DFT results

Within r²SCAN, a (110) slab of cubic niobium iron antimonide (NbFeSb) [#216] (NbFeSb termination above NbFeSb) is found to have a workfunction of 4.12 eV. Within r²SCAN, a (001) slab of monoclinic Sc$_3$RuC$_4$ [#12] (Sc termination above Sc, 2 C and Ru) is found to have a workfunction of 2.98 eV. Within r²SCAN, the (001) surface of CaLaBiFeO6 [Pc] (ending in 2 O over BiFe) is found to have a workfunction of 4.76 eV. A (001) slab of monoclinic Ti$_5$N$_2$ [#15] (Ti termination above Ti and N) was studied in r²SCAN, where its workfunction equals 2.94 eV. Within r²SCAN, a (001) slab of orthorhombic LaAuGa [#44] (a half layer of Au termination above 2 Ga) is found to have a workfunction of 4.29 eV. The (110) surface of Sc6Al2N [Fm-3m] (ending in 4 Sc over Sc2Al2N) was studied in r²SCAN, where its workfunction equals 3.16 eV. A (0001) slab of rhombohedral Sr$_2$ZnAl [#160] (Sr termination above ZnAl) was studied in r2SCAN+rVV10, where its workfunction equals 2.63 eV. A (100) slab of tetragonal Zr$_5$Ni$_4$Al [#83] (Ni termination above Zr) was studied in r²SCAN, where its workfunction equals 4.25 eV. A (10-14) slab of rhombohedral Sb$_{16}$Te$_3$ [#166] (Sb termination above Sb, Sb, Sb and Te) was studied in r2SCAN+rVV10, where its workfunction equals 4.47 eV. A (110) slab of tetragonal MnCo$_4$Ge$_6$ [#121] (MnCo$_2$Ge$_2$ termination above Ge) was studied in r²SCAN, where its workfunction equals 4.73 eV. A (001) slab of orthorhombic Eu$_2$SiN$_3$ [#64] (N termination above Eu) was studied in r²SCAN, where its workfunction equals 3.40 eV. Within r²SCAN, a (101) slab of Cu2Ge2Sm [I4/mmm, #139] (top layer Cu, then Ge) is found to have a workfunction of 4.80 eV.